Relaxed structures from a DFT study of Ni on In's site at the P core of the perfect 60° dislocation in InP (F-43m)

They can include metastable forms and reference structures, such as a clean host or a free molecule. Learned potentials proposed many of the starting structures, and made any amorphous part.

The defect in the dipole's cell (In287NiP288, net moment 1 μB), relaxed in r2SCAN:
576
Lattice="19.6787 -20.5315 -0.9592 23.5939 20.5315 0.4259 0 0 16.707" pbc="T T T"
P 25.755 -0.471 -0.326
In 19.05 -2.969 -0.055
P 16.704 -3.855 0.034
P 23.932 -3.846 -0.048
In 26.342 -2.989 -0.042
P 21.712 -7.254 0.126
P 29.091 -7.19 0.15
In 24.117 -6.407 0.101
P 31.576 -3.568 0.102
In 12.125 -2.965 0.124
P 21.513 -17.531 0.209
In 23.968 -16.649 0.209
P 24.137 -14.085 0.228
In 26.585 -13.253 0.245
P 26.643 -10.667 0.203
In 21.78 -9.813 0.202
In 29.081 -9.805 0.232
In 16.911 -6.389 0.199
In 31.518 -6.227 0.202
In 16.808 -16.685 0.267
P 16.953 -14.132 0.332
In 19.346 -13.238 0.26
P 19.38 -10.682 0.256
In 14.636 -9.865 0.395
P 14.574 -7.34 0.41
In 34.205 -2.893 0.413
P 12.25 -10.711 0.533
In 9.864 -6.507 0.614
P 42.145 -0.468 0.582
In 37.475 0.435 0.616
P 7.452 -7.277 0.746
P 9.873 -3.983 0.734
P 35.002 -0.414 0.695
P 38.001 2.957 0.767
In 5.382 -2.92 0.909
In 33.447 4.069 0.942
In 35.858 7.305 0.887
P 33.441 6.575 1
P 6.152 -0.441 1.091
In 8.703 0.423 1.149
In 1.322 0.468 1.11
P 31.088 3.189 1.071
In 31.037 10.727 1.097
P 9.237 2.931 1.196
In 28.666 7.372 1.174
P 28.638 9.901 1.202
P 14.734 -0.489 1.306
In 11.857 3.604 1.27
P 11.778 6.254 1.277
P 26.318 6.434 1.306
In 14.191 7.2 1.33
P 14.21 9.82 1.268
P 21.482 9.807 1.345
In 16.644 10.666 1.331
In 23.879 10.69 1.306
P 23.955 13.25 1.341
P 16.727 13.252 1.331
In 26.349 14.156 1.289
In 26.445 3.886 1.363
P 19.103 6.373 1.394
In 21.504 7.242 1.375
In 19.173 14.089 1.368
P 19.405 16.653 1.434
P 26.565 16.709 1.381
In 21.864 17.544 1.436
P 16.834 2.938 1.468
P 24.107 2.964 1.48
In 19.238 3.803 1.488
In 17.13 0.373 1.611
P 29.315 -0.418 1.728
In 24.523 0.431 1.73
P 22.162 -0.46 1.75
In 22.659 -2.986 2.015
In 31.416 0.863 2.026
P 20.279 -3.845 2.053
P 27.679 -3.803 2.082
In 15.462 -2.887 2.055
In 30.119 -2.894 2.128
P 25.375 -7.244 2.202
In 20.489 -6.393 2.208
In 27.798 -6.382 2.222
P 17.938 -17.574 2.345
In 20.355 -16.657 2.304
P 20.525 -14.1 2.343
In 22.943 -13.23 2.318
P 22.993 -10.665 2.293
P 30.279 -10.727 2.334
In 18.193 -9.811 2.346
In 25.416 -9.819 2.286
P 18.11 -7.265 2.285
P 32.732 -7.164 2.314
P 13.162 -3.853 2.342
In 15.809 -13.242 2.431
In 13.35 -6.39 2.447
P 15.818 -10.706 2.468
In 35.204 -6.392 2.458
P 35.395 -3.811 2.508
In 11.051 -9.866 2.619
In 37.914 -2.994 2.568
P 11.016 -7.35 2.685
P 38.572 -0.487 2.697
In 41.026 0.428 2.679
In 34.044 0.683 2.823
In 6.297 -6.427 2.855
In 8.805 -3.139 2.891
In 36.948 3.923 2.869
P 6.406 -3.891 2.975
P 34.555 3.165 3.007
P 37.013 6.449 2.96
In 32.261 7.394 3.1
P 2.503 -0.429 3.168
In 4.992 0.457 3.188
P 5.49 2.995 3.244
In 29.913 4.059 3.171
P 29.871 6.569 3.249
P 32.225 9.909 3.169
P 9.579 -0.708 3.275
In 8.001 3.796 3.286
P 8.11 6.38 3.294
In 13.007 10.739 3.342
In 27.448 10.733 3.301
In 13.621 0.275 3.44
P 13.144 2.85 3.433
P 15.452 6.372 3.443
In 10.579 7.18 3.353
In 25.108 7.282 3.397
P 17.863 9.81 3.427
P 25.071 9.834 3.386
In 20.282 10.665 3.435
P 27.493 13.273 3.362
In 22.785 14.113 3.438
P 27.645 3.017 3.457
In 15.555 3.782 3.528
P 22.731 6.394 3.466
In 17.872 7.231 3.473
P 20.368 13.232 3.453
P 23.025 16.671 3.511
In 25.448 17.594 3.481
P 20.505 2.965 3.595
In 22.884 3.837 3.554
P 18.491 -0.453 3.754
In 20.873 0.419 3.783
In 28.072 0.504 3.779
P 25.756 -0.468 3.853
P 23.931 -3.843 4.128
In 19.017 -2.962 4.104
In 26.342 -2.987 4.135
P 16.666 -3.852 4.165
P 21.712 -7.251 4.302
P 29.092 -7.194 4.328
In 24.117 -6.403 4.277
P 31.576 -3.569 4.278
P 21.524 -17.534 4.381
In 16.807 -16.685 4.44
In 23.983 -16.665 4.378
P 24.144 -14.097 4.402
In 26.593 -13.268 4.422
In 19.345 -13.234 4.433
P 19.381 -10.679 4.429
P 26.647 -10.678 4.381
In 21.78 -9.81 4.377
In 29.083 -9.81 4.411
In 16.895 -6.387 4.358
In 31.519 -6.228 4.379
P 11.469 -0.617 4.425
P 16.954 -14.133 4.505
In 14.616 -9.82 4.541
P 14.534 -7.284 4.521
In 12.087 -3.078 4.541
In 34.203 -2.893 4.588
P 12.238 -10.688 4.692
In 9.826 -6.589 4.803
P 42.173 -0.468 4.75
In 37.469 0.436 4.788
P 7.415 -7.318 4.93
P 34.997 -0.414 4.869
P 38.001 2.956 4.942
P 9.819 -4.099 4.957
In 5.379 -2.93 5.09
In 33.448 4.075 5.115
In 35.855 7.324 5.055
P 31.09 3.191 5.246
P 33.441 6.582 5.172
P 6.085 -0.45 5.303
In 8.617 0.404 5.349
In 1.365 0.46 5.266
In 31.017 10.697 5.275
P 9.232 2.912 5.387
In 28.656 7.358 5.35
P 14.21 9.827 5.448
P 28.621 9.884 5.378
In 11.821 3.613 5.495
In 26.439 3.879 5.539
P 11.78 6.257 5.462
P 26.309 6.426 5.482
In 14.194 7.21 5.515
P 21.488 9.814 5.522
In 16.647 10.671 5.51
In 23.885 10.693 5.482
P 16.73 13.257 5.509
P 23.959 13.251 5.517
In 19.177 14.093 5.544
In 26.352 14.155 5.465
P 19.115 6.391 5.572
In 21.517 7.25 5.553
P 19.413 16.656 5.609
P 26.563 16.705 5.557
In 21.875 17.546 5.608
P 14.921 -0.538 5.709
P 16.857 2.959 5.651
P 24.099 2.96 5.656
In 19.26 3.825 5.668
In 17.268 0.407 5.833
P 22.133 -0.459 5.914
P 29.318 -0.417 5.904
In 24.502 0.425 5.9
P 20.262 -3.843 6.21
In 22.646 -2.984 6.183
In 31.418 0.867 6.205
P 27.681 -3.804 6.258
In 15.513 -2.995 6.271
In 30.121 -2.894 6.305
P 18.097 -7.262 6.448
P 25.376 -7.243 6.376
In 20.479 -6.393 6.377
In 27.799 -6.383 6.399
P 17.939 -17.576 6.516
In 20.355 -16.657 6.47
P 20.525 -14.099 6.513
In 22.941 -13.228 6.484
P 22.993 -10.664 6.465
P 30.28 -10.734 6.516
In 18.186 -9.809 6.515
In 25.416 -9.817 6.457
P 32.731 -7.165 6.492
In 15.804 -13.231 6.594
P 15.805 -10.692 6.612
In 13.365 -6.488 6.645
In 35.203 -6.391 6.635
P 13.23 -3.972 6.617
P 35.393 -3.811 6.683
In 37.911 -2.994 6.739
In 11.046 -9.897 6.805
In 41.023 0.428 6.834
P 11.011 -7.388 6.874
P 38.569 -0.487 6.865
In 6.287 -6.437 7.039
In 34.047 0.683 7
In 36.948 3.926 7.04
In 8.781 -3.161 7.082
P 37.01 6.454 7.126
P 6.382 -3.902 7.167
P 34.556 3.167 7.18
In 29.91 4.052 7.348
In 32.256 7.379 7.278
P 32.217 9.892 7.346
P 2.484 -0.429 7.363
In 4.968 0.456 7.398
P 5.488 2.99 7.43
P 29.865 6.56 7.425
P 9.538 -0.724 7.501
In 8.002 3.779 7.479
P 8.112 6.367 7.48
In 10.579 7.173 7.543
In 13.006 10.74 7.523
In 27.444 10.728 7.481
P 27.484 13.266 7.542
P 13.145 2.844 7.624
P 27.641 3.013 7.633
P 15.452 6.37 7.624
P 22.731 6.395 7.646
In 25.108 7.28 7.576
P 17.862 9.81 7.605
P 25.067 9.831 7.565
In 20.282 10.665 7.612
P 20.368 13.232 7.63
In 22.785 14.113 7.614
In 13.588 0.275 7.704
In 15.562 3.783 7.711
In 22.887 3.838 7.735
In 17.874 7.233 7.652
P 23.025 16.67 7.69
In 25.45 17.591 7.661
P 20.508 2.966 7.778
P 18.52 -0.454 7.981
P 25.747 -0.47 8.023
In 20.898 0.423 7.982
In 28.065 0.5 7.95
P 23.926 -3.845 8.295
In 19.05 -2.971 8.289
In 26.337 -2.989 8.306
In 24.113 -6.405 8.449
P 16.707 -3.875 8.383
In 23.968 -16.644 8.546
In 21.776 -9.813 8.548
P 21.707 -7.253 8.471
P 29.093 -7.196 8.505
In 16.91 -6.413 8.548
P 31.577 -3.57 8.456
P 21.512 -17.53 8.553
In 16.807 -16.685 8.611
P 24.136 -14.081 8.575
In 26.585 -13.253 8.591
In 19.344 -13.238 8.606
P 19.376 -10.681 8.599
P 26.644 -10.668 8.554
In 29.084 -9.813 8.591
In 31.519 -6.229 8.558
P 11.442 -0.662 8.619
P 16.95 -14.131 8.67
In 14.63 -9.871 8.722
P 14.563 -7.346 8.709
In 12.074 -3.118 8.728
In 34.206 -2.893 8.765
P 12.244 -10.715 8.871
P 42.132 -0.468 8.922
In 9.824 -6.609 8.986
P 35.004 -0.414 9.045
In 37.478 0.436 8.963
P 7.411 -7.331 9.109
P 9.805 -4.117 9.149
P 38 2.959 9.115
In 35.856 7.301 9.233
In 5.371 -2.928 9.28
In 33.446 4.064 9.292
P 33.439 6.57 9.348
In 1.302 0.471 9.427
P 31.088 3.18 9.421
P 6.088 -0.451 9.51
In 28.655 7.352 9.528
In 31.015 10.684 9.452
In 8.661 0.374 9.616
P 9.232 2.893 9.592
P 11.781 6.234 9.649
P 14.207 9.82 9.627
P 28.617 9.877 9.557
In 26.346 14.15 9.644
In 11.82 3.581 9.709
In 26.44 3.877 9.717
P 26.307 6.423 9.661
In 14.19 7.202 9.699
In 21.51 7.245 9.732
P 21.483 9.809 9.7
In 16.643 10.667 9.689
In 23.879 10.689 9.66
P 23.952 13.247 9.696
P 16.725 13.253 9.686
In 19.171 14.089 9.72
P 26.558 16.7 9.742
P 16.844 2.946 9.835
P 24.1 2.959 9.835
In 19.251 3.815 9.85
P 19.108 6.382 9.751
P 19.4 16.653 9.784
In 21.858 17.543 9.778
P 14.862 -0.544 9.985
In 17.234 0.39 10.039
P 22.15 -0.462 10.103
P 29.314 -0.42 10.077
In 24.515 0.426 10.081
P 20.284 -3.849 10.394
P 27.676 -3.804 10.431
In 22.664 -2.988 10.363
In 31.419 0.854 10.376
In 15.531 -2.998 10.469
In 30.117 -2.896 10.48
In 20.351 -16.658 10.648
P 22.987 -10.663 10.641
In 25.411 -9.816 10.633
P 18.11 -7.276 10.636
P 25.371 -7.242 10.55
In 20.489 -6.399 10.557
In 27.795 -6.382 10.572
P 17.933 -17.572 10.694
P 20.52 -14.099 10.691
In 22.937 -13.228 10.665
P 30.28 -10.743 10.694
In 18.193 -9.822 10.696
P 32.73 -7.17 10.67
In 15.81 -13.254 10.774
P 15.817 -10.719 10.797
In 13.378 -6.552 10.814
In 35.202 -6.395 10.814
P 13.263 -4.034 10.757
P 35.393 -3.813 10.862
In 37.911 -2.995 10.92
In 11.049 -9.927 10.98
P 11.014 -7.42 11.047
P 38.568 -0.487 11.047
In 41.021 0.429 11.024
In 6.287 -6.445 11.216
In 34.047 0.68 11.174
In 36.947 3.919 11.219
P 6.394 -3.907 11.346
In 8.804 -3.189 11.294
P 37.011 6.446 11.308
P 34.554 3.163 11.359
P 2.405 -0.425 11.518
In 4.845 0.493 11.507
In 29.912 4.043 11.523
In 32.255 7.367 11.454
P 32.216 9.878 11.522
P 5.464 3.006 11.593
In 7.978 3.817 11.648
P 8.1 6.393 11.648
P 29.864 6.552 11.601
In 10.58 7.158 11.728
P 25.064 9.829 11.742
In 13.004 10.732 11.704
In 27.44 10.725 11.658
P 27.482 13.264 11.72
P 27.641 3.009 11.81
P 15.44 6.357 11.806
P 22.727 6.392 11.824
In 17.863 7.221 11.832
In 25.105 7.277 11.753
P 17.855 9.801 11.782
In 20.274 10.658 11.789
P 20.358 13.226 11.806
In 22.773 14.107 11.791
In 25.413 17.588 11.825
P 9.579 -0.767 11.856
P 13.127 2.802 11.851
In 15.548 3.768 11.905
In 22.883 3.836 11.912
P 22.998 16.665 11.862
P 20.504 2.964 11.958
In 13.768 0.291 12.145
In 28.071 0.497 12.129
P 18.521 -0.458 12.166
P 25.754 -0.472 12.203
In 20.895 0.421 12.16
P 23.931 -3.846 12.48
In 19.064 -2.97 12.465
In 26.342 -2.991 12.486
In 24.116 -6.406 12.628
P 16.728 -3.88 12.562
P 31.575 -3.569 12.631
P 21.509 -17.53 12.735
In 23.964 -16.652 12.729
P 26.64 -10.666 12.73
In 21.777 -9.814 12.73
P 21.71 -7.255 12.654
P 29.089 -7.191 12.678
In 16.916 -6.417 12.729
In 31.517 -6.228 12.732
In 16.808 -16.686 12.795
P 24.134 -14.086 12.754
In 26.581 -13.251 12.773
In 19.344 -13.239 12.787
P 19.377 -10.683 12.785
In 29.079 -9.807 12.761
P 16.951 -14.133 12.859
In 14.637 -9.892 12.9
P 14.577 -7.369 12.888
In 12.138 -3.36 12.903
In 34.203 -2.893 12.942
P 11.541 -0.862 12.934
P 12.244 -10.716 13.058
P 42.141 -0.469 13.11
In 37.473 0.434 13.144
In 9.823 -6.676 13.165
P 34.999 -0.414 13.224
P 7.401 -7.352 13.284
P 9.815 -4.189 13.332
P 38 2.956 13.296
In 5.326 -2.937 13.425
In 35.856 7.3 13.415
In 33.447 4.065 13.471
P 33.438 6.571 13.529
P 5.9 -0.421 13.618
In 1.318 0.47 13.633
P 31.088 3.184 13.602
In 31.009 10.665 13.627
In 8.321 0.463 13.691
P 9.175 2.901 13.736
In 28.653 7.345 13.703
P 28.611 9.868 13.733
P 11.768 6.198 13.833
P 26.305 6.419 13.837
P 14.202 9.803 13.805
In 23.877 10.688 13.838
In 26.337 14.149 13.818
In 26.439 3.874 13.893
P 19.105 6.382 13.929
In 14.175 7.177 13.888
In 21.507 7.244 13.91
P 21.48 9.807 13.877
In 16.637 10.656 13.868
P 16.723 13.245 13.864
P 23.945 13.245 13.872
In 19.168 14.085 13.9
P 26.521 16.701 13.906
P 16.841 2.945 14.017
P 24.1 2.957 14.011
In 11.824 3.524 13.971
In 19.241 3.815 14.028
P 19.401 16.65 13.965
In 21.859 17.543 13.965
In 17.239 0.39 14.231
P 22.153 -0.463 14.279
P 29.317 -0.419 14.257
In 24.516 0.424 14.257
P 14.867 -0.457 14.375
In 22.66 -2.988 14.545
P 20.28 -3.848 14.58
P 27.679 -3.803 14.611
In 15.558 -2.923 14.617
In 31.418 0.86 14.559
P 25.373 -7.242 14.73
In 20.489 -6.396 14.737
In 30.119 -2.895 14.658
In 20.352 -16.657 14.832
In 22.939 -13.229 14.845
P 22.99 -10.664 14.821
In 25.413 -9.816 14.813
P 18.109 -7.271 14.823
P 32.73 -7.165 14.844
In 27.797 -6.382 14.75
P 17.935 -17.574 14.875
P 20.522 -14.099 14.872
P 30.276 -10.726 14.863
In 18.19 -9.817 14.879
P 13.362 -4.096 14.945
In 15.809 -13.243 14.961
P 15.812 -10.707 14.994
In 13.409 -6.6 15.011
In 35.202 -6.393 14.988
P 35.392 -3.812 15.038
In 37.91 -2.995 15.098
In 11.049 -9.919 15.17
P 11.027 -7.41 15.24
P 38.567 -0.487 15.226
In 41.02 0.429 15.206
P 11.588 -0.665 15.322
In 6.278 -6.451 15.384
In 8.725 -3.164 15.388
In 34.047 0.681 15.355
In 36.949 3.92 15.399
P 6.342 -3.913 15.491
P 34.556 3.164 15.538
P 37.013 6.447 15.489
In 32.256 7.374 15.635
P 9.42 -0.688 15.661
P 2.445 -0.426 15.723
In 29.911 4.05 15.702
P 32.217 9.887 15.703
In 4.905 0.485 15.77
P 5.466 3.007 15.782
In 7.977 3.811 15.819
P 8.101 6.392 15.827
P 29.865 6.559 15.779
In 27.441 10.723 15.835
In 10.574 7.183 15.886
In 25.108 7.278 15.93
P 25.065 9.829 15.919
In 13.005 10.739 15.874
P 27.476 13.261 15.893
Ni 13.474 0.232 16.029
P 13.097 2.503 16.021
P 27.642 3.012 15.987
P 15.418 6.285 15.978
P 22.731 6.394 15.999
In 17.834 7.187 16.007
P 17.847 9.777 15.959
In 20.266 10.648 15.966
P 20.358 13.219 15.984
In 22.774 14.106 15.97
P 23.009 16.665 16.045
In 25.429 17.589 16.02
P 20.51 2.965 16.129
In 15.438 3.651 16.071
In 22.887 3.839 16.087
P 18.545 -0.457 16.34
In 20.91 0.425 16.34
In 28.071 0.5 16.307
